Calculated properties

Calculations on a surface In atom (bonded to 5 O, and to Cl of the adsorbate; 1.3 Å below the adsorbate-free surface's top heavy atom) beside intact adsorbed MoO2Cl2 on pristine bixbyite-type In2O3(111) (θ = 0.56 nm⁻²) with PBEsol ΔSCF on r²SCAN+rVV10 geometries (remark: its lab check passed, but had no case like this; at best metastable, as a reacted form is lower) yield an In 3d5/2 binding energy shift relative to the substrate peak of 0.48 eV. With HSE06 ΔSCF on r²SCAN+rVV10 geometries, we obtain for an In atom (in C2H7InNO; bonded to O and N, and to 2 O of the surface) of the adsorbed product of the step O-In(NMe2)2* + H2O → O-In(NMe2)(OH)* + HNMe2 (earlier: In(NMe2)3 monomer binds at O-H and loses NMe2 as HNMe2) on hydroxylated wurtzite ZnO(0001) surface with 5.6 OH per nm² in bridge sites (θ = 0.92 nm⁻²) (remark: not checked against measurements; the slab has an unscreened polarization field; the product may have lower forms) a core-level In 3d5/2 binding-energy shift (relative to In bonded to 3 N in gaseous In(NMe2)3) of -2.73 eV.